Computed values

amorphous InGaZnO4 of low density (4.75 g/cm³), O atom (neighbours Ga at 1.86 Å (which has 4 O), Zn at 1.99 Å (4 O), In at 2.13 Å (5 O); 1.7 Å from the defect) at an O vacancy (charge +2; the missing O was bonded to 1 In, 1 Ga and 1 Zn; nearest metals Zn at 2.0 Å, In at 2.3 Å, Ga at 2.9 Å, Zn at 3.2 Å and Ga at 3.3 Å) / r²SCAN ΔSCF (remark: not checked against measurements; a learned potential made the glass; without the cell's charged background, about 0.2 eV higher per unit of positive charge) / core-level O 1s binding-energy shift (relative to its element's mean in the defect-free film): 0.47 eV
dehydrated a-SiO₂ (strained, exposed Si sites, 1.4 free OH nm⁻²), O atom (in C2H3O2; bonded to C) of reacted acetic acid (split into C2H3O2 (on Si) and H (on O)), at a coverage of 0.69/nm² / r²SCAN ΔSCF on r²SCAN+rVV10 geometries (remark: not checked against measurements; one small patch, and a learned potential made the glass; the surface is metastable, as it has a lower form; other products may be lower) / core-level O 1s binding-energy shift (relative to O bonded to C in gaseous AcOH): -0.04 eV / initial-state part of the O 1s shift (relative to O bonded to C in gaseous AcOH): 0.93 eV / final-state (screening) part of the O 1s shift (relative to O bonded to C in gaseous AcOH): -0.97 eV